Computed values

When the neutral point defect V$_\text{Ga}$ (next to 1 As and 3 P) in orthorhombic ordered Ga$_{0.6}$Al$_{0.4}$P$_{0.8}$As$_{0.2}$ (Imm2) (30-atom cell) is calculated with DFT (PBE) (remark: doubtful: the moment doesn't fit the electron count, so bands are partly filled on this k-mesh), the calculated max. energy gap near E$_{F}$ is 1.085 eV and the calculated highest occupied to lowest unoccupied eigenvalue gap is 0.000 eV.
We ran DFT (PBEsol) on the neutral point defect Ge$_\text{Si}$ (site 1 of 4) in trigonal ordered Si$_{0.5}$Ge$_{0.5}$ (P3m1) (32-atom cell) and found that its calculated max. energy gap near E$_{F}$ is 0.263 eV and its calculated highest occupied to lowest unoccupied eigenvalue gap is 0.263 eV. When Si0.5Ge0.5 (alloy, amorphous) is measured, the optical gap is 1.43 eV (film, hydrogenated a-Si,Ge:H, about 50 at.% Ge, magnetron sputtered, Tauc plot).